Mn substituting for Ti at the (101) twin boundary in C54 TiSi2, 2.49 solute atoms per nm², with a the shortest axis and c the longest
functional: PBEsol
remark: the functionals differ on the solute's moment
Mn dopant magnetic moment: 0.54 μB